Simulation summary

compound	symmetry	case	functional	result
SiSn	Cm	+2% biaxial strain in the (100) plane	PET-OMAD-S (machine-learned potential)	atomic volume 27 Å^3/atom
cubic double perovskite MoCaBa₂O₆	-	-	GW (G₀W₀@PBE)	calculated band-gap energy 3.6 eV